{"compound": "tetragonal SrFeIrP₂", "space_group": "I-4m2, #119", "method": "HSE06 hybrid DFT", "lowest q = 0 optical phonon frequency ν_opt (minus sign if imaginary) [cm⁻¹]": 97.88}
{"compound": "tetragonal Mg₂HgZnSe₄", "space_group": "P-4m2, #115", "method": "r2SCAN meta-GGA", "lowest q = 0 optical phonon frequency ν_opt (minus sign if imaginary) [cm⁻¹]": 25.16}